Calculations on a neutral Ca-on-W antisite in Sr2CaWN4 [Pmn21] (32-atom cell) with PBEsol (remark: doubtful: two programs disagree under PBEsol) yield a largest on-site spin moment of 0.891 μB. With PBEsol+D3, we obtain for the (001) surface of MgS2 [Pa-3] (12.1 Å film) an electron affinity of 3.09 eV. Calculations on a neutral N-on-C antisite in NaHCN2 [Pbcm] (40-atom cell) with r²SCAN yield a net spin magnetisation per cell of 1 μB and a largest on-site spin moment of 0.265 μB. Calculations on a neutral Ga vacancy (site 4 of 4) in In3Ga4PAs6 [P1] (28-atom cell) with r2SCAN+rVV10 (remark: doubtful) yield a net spin magnetisation per cell of 0.475 μB and a largest on-site spin moment of 0.074 μB. Calculations on Y₃Fe₂B₂N₃ [I4/mmm] with PBEsol+DMFT yield a maximum long-time d-shell magnetic moment in the paramagnetic phase of 0.784 μB, a largest instantaneous d-shell magnetic moment of 1.869 μB and a quasi-particle mass in units of the bare band mass of 2.295. With r²SCAN, we obtain for intermetallic La₃Pt₃Ni [Imm2] a calculated energy band gap of 0.00 eV. Calculations on the (10-10) surface of Sr2Mg6Sn3 [P-62m] (14.9 Å film) with HSE06 yield a calculated energy band gap of 0.00 eV. Calculations on a neutral selenium-on-tellurium antisite defect in CdZn₂SeTe₂ [C222] (24-atom cell, chemical potentials of the pure elements) with PBEsol yield an energy of formation of -0.42 eV. Calculations on Ge₃Se₂S [Amm2] with SCAN yield an electronic DOS in a window of about ±0.4 eV centered on the Fermi energy of 0.089 states/eV per atom. With r²SCAN, we obtain for the neutral aluminum vacancy (site 1 of 2) in intermetallic UNi₂Al₃ [Cmmm] (36-atom cell, chemical potentials of the pure elements) an energy of formation of 2.49 eV. With MACE-MPA-0 (machine-learned potential), we obtain for the (112̄0) facet of rubidium sodium mercury bromide (RbNaHg₂Br₆) [R3̄] (film thickness 10.7 Å) a specific surface energy of 0.02 J/m^2. Calculations on yttrium scandium nitride (YScN₂) [I4₁/amd] with LDA (remark: doubtful: it includes the strain energy of another functional's geometry) yield a formation energy of -2.13 eV/atom. With HSEsol, we obtain for a SrAlSiH(112̄0) slab [P3m1] (film thickness 8.4 Å) a calculated min. direct gap of 1.328 eV. With PBEsol, we obtain for PtGeSb [P2₁/c] a mean atomic volume of 20.2 Å³ per atom. Calculations on Ti2AlC MAX phase [P63/mmc] with PBEsol yield an electronic DOS in a window of about ±0.4 eV centered on the Fermi energy of 0.392 states/eV per atom. With HSE06, we obtain for the neutral molybdenum vacancy in intermetallic V₃Mo [Fm3̄m] (cell size N_atoms = 32) an electronic DOS in a window of about ±0.4 eV centered on the Fermi energy of 1.074 states/eV per atom. With r²SCAN, we obtain for a neutral Pt-on-Ga antisite in Sr3PtGa3Ge2 [P31m] (27-atom cell) a mean radial displacement of the defect's first coordination shell (positive outward) of -0.109 Å and a maximum host-atom displacement Δr_max of 0.444 Å. Calculations on a two-dimensional crystal of SnGeTe₃ [P3̄1m] (3-layer) with HSE06 yield a work function Φ of 4.99 eV. Calculations on the (010) facet of scandium hafnium zirconium nitride (ScHf₂Zr₃N₆) [C2/m] (film thickness 14.4 Å) with HISS yield a calculated energy band gap of 0.00 eV. With BLYP, we obtain for cesium on the barium site in barium nickel oxide (BaNiO₃) [P6₃mc] (1 out of 6) a calculated largest spacing between adjacent energy levels near the Fermi level of 1.138 eV and a calculated HOMO-LUMO gap of 0.000 eV. With N12, we obtain for the (110) surface of Sc4Zr [I4/m] (15.2 Å film) (remark: doubtful: it includes the strain energy of another functional's geometry) a specific surface energy of 1.48 J/m^2. Calculations on a neutral copper-on-silver antisite defect in intermetallic AgCuAl₃ [I4mm] (cell size N_atoms = 45) with r²SCAN yield a mean radial displacement of the defect's first coordination shell (positive outward) of -0.053 Å and a maximum host-atom displacement Δr_max of 0.062 Å. Calculations on the (100) surface of HfV2P [Cmcm] (5.0 Å film) with r²SCAN yield a specific surface energy of 2.77 J/m^2. With r²SCAN, we obtain for lutetium on the scandium site in intermetallic CaScZn₄ [F4̄3m] (1 out of 4) a substitution energy E_sub of 0.02 eV.